Within DFT (r2SCAN), a neutral Se vacancy (site 2 of 2) in ScSe (P63/mmc) (32-atom cell) is found to have a density of states N(E) averaged over approximately E$_F$ ± 0.4 eV of 0.516 states/eV per atom.
Rb$_2$Te$_5$ (C2/m) was studied in hybrid DFT (HSE06), where its volume per atom equals 40.6 Å^3/atom.
Within AM05, the (101) surface of W$_4$Rh$_5$Zn (P4/mmm) (10.9 Å film) is found to have a density of states N(E) averaged over approximately E$_F$ ± 0.2 eV of 0.712 states/eV per atom.
Ti5Cu (Cmmm) was studied in SevenNet-0 (machine-learned potential), where its isotropic shear modulus μ (Hill approximation) equals 9.65 GPa, its E$_{Hill}$ equals 28.10 GPa, its Voigt-Reuss-Hill Poisson ratio ν$_{VRH}$ equals 0.455, its speed of sound (longitudinal, polycrystalline) equals 4.780 km s⁻¹, its transverse wave speed c$_T$ in a polycrystalline solid equals 1.370 km s⁻¹ and its Debye temperature Θ$_D$ from the average sound velocity equals 183.4 K.